{"compound": "Pr2ZnO4", "space_group": "Cmce, #64", "method": "r2SCAN meta-GGA", "formation energy [eV/atom]": -2.96}
{"compound": "Mn2OSe", "space_group": "I-42d, #122", "method": "HSE06 hybrid DFT", "mean altermagnetic splitting in HSE06 [eV]": 0.086}